The removal of one surface atom as NH3(g) on β-Si3N4(0001) surface bearing 6.0 NH2 and 6.0 NH per nm², with 5.3 HF per nm² adsorbed (simulation cell with a 1.50 nm² cross-section parallel to the surface) was studied in RPBE//r2SCAN+rVV10 (remark: not checked against measurements; an upper bound), where its ΔE_rem (minimum over sites found, any ligands supplied by the surface) equals 0.15 eV.